Calculated properties

Crystal & System & Theory & Remark & Ionisation potential shift relative to the clean slab (measured from the bulk valence band maximum, averaged over the two faces) [eV] \\
\hline
a free-standing (-101) film of 8 cation layers cut from monoclinic (P21/c) ZrO2 & with 5 H2O taken up on each face per 35 Å² cell & one-shot HSE06 on r²SCAN+rVV10 orbitals and geometries & not checked against measurements; some molecules are loosely bound and turn easily; sensitive to the arrangement of H & -0.44 \\
substrate-free Hf$_{0.5}$Zr$_{0.5}$O$_{2}$ film 8 cation layers thick, cut parallel to the (110) plane of the monoclinic P21/c crystal & Hf and Zr in alternate planes, with 1 H2O taken up on each face per 38 Å² cell & one-shot HSE06 on r²SCAN+rVV10 orbitals and geometries & not checked against measurements; sensitive to the arrangement of H & 0.76 \\
a free-standing (101) film of 8 cation layers cut from polar orthorhombic (Pca21) HfO2 & polar axis c, with 1 × (NH2⁻ added on the positive face and H⁺ added on the negative face) per 36 Å² cell & one-shot HSE06 on r²SCAN+rVV10 orbitals and geometries & not checked against measurements; sensitive to the arrangement of H & -0.45 \\